Computed values

| Formula | Space group | Case | Method | Remark | Isotropic hyperfine coupling constant a_iso of ⁴³Ca [MHz] | Anisotropic ⁴³Ca hyperfine constant b (A∥ = a + 2b) [MHz] |
|---|---|---|---|---|---|---|
| α-gallium nitride | - | complex of an interstitial F atom and Ca substituting for Ga, charge -1, spin 1/2, about C1 symmetry, nucleus: Ca with 1 F at 2.19 Å and 4 N at 2.22 to 2.40 Å, part of the defect, 2.4 Å from the atom with the most spin | DD-PBE0 on HSE06 geometries | the isotropic part lacks core polarization | -6.40 | -3.96 |
| monoclinic zirconia | P21/c | Ca substituting for Zr, charge -1, spin 1/2, about C1 symmetry, nucleus: Ca with 7 O at 2.21 to 2.42 Å, part of the defect, 2.28 Å from the atom with the most spin | PBEsol on HSE06 geometries | this charge is never the stable one; the isotropic part lacks core polarization | 2.08 | -0.11 |